- CuAgCdSnSSe3 [P1, #1]: r2SCAN50 formation energy referenced to the Cm phases of Ag2CdSnSSe3 and Cu2CdSnSSe3 2.072 meV per atom